Computed values

O-site F in amorphous In-Ga mixed oxide ([In]:[Ga] = 1:2), on a threefold O site with Ga neighbors at 1.86, 1.87 and 2.06 Å in the pristine host, Fermi energy at the conduction band edge, with respect to ½F2 and ½O2 / HSE06 (relaxed in HSE06) (remark: a learned potential made the glass; not checked against measurements; one site in one model; includes a lasting rearrangement of the glass) / energy of formation for charge state -1: 1.20 eV
two-atom system of uncharged Zr and La in free space, pair energy minus the sum of the isolated-atom energies, lowest state found / scalar-relativistic Hartree-Fock (remark: not checked against measurements) / two-body interaction energy at 1.4 Å separation: 57.90 eV / two-body interaction energy at 1.5 Å separation: 38.93 eV / two-body interaction energy at 1.6 Å separation: 26.13 eV / two-body interaction energy at 1.8 Å separation: 11.49 eV / two-body interaction energy at 2 Å separation: 4.623 eV / two-body interaction energy at 2.2 Å separation: 1.757 eV
gaseous GaMe(OiPr), name: isopropoxo(methyl)gallium / ωB97M-V//ωB97X-D3(BJ) / root-mean-square (RMS) radius of the orbital occupied by the extra electron in the geometry-optimized anion: 2.1 Å
amorphous SiO2 with 4.1 OH per nm², reaction O-H* + Hf(OiPr)4 → O-Hf(OiPr)3* + iPrOH (Hf(OiPr)4 = tetraisopropoxohafnium) at a full inhibitor layer of acetic acid (bound by AcOH + OH* → C2H3O2* + H2O; 3.4 per nm²), 1.45 nm² cell, gas at 10 Pa / transition-state theory on r2SCAN+rVV10 (remark: not checked against measurements; from a constrained structure, not a true saddle; one patch of a glass that a learned potential made; the slab has a lower form; the true top may be higher; with estimated vibrations) / Arrhenius parameter Ea for the rate constant from the adsorbed state at 250 °C: 0.86 eV / base-10 logarithm of the Arrhenius A factor for reaction from the adsorbed precursor state in s⁻¹ at 250 °C: 14.0 / base-10 logarithm of the unimolecular rate constant from the adsorbed state in s⁻¹ at 250 °C: 5.8 / log10 of the reverse rate constant in s⁻¹ at 250 °C: 8.9 / log10 of the reactive sticking probability at 250 °C: -2.1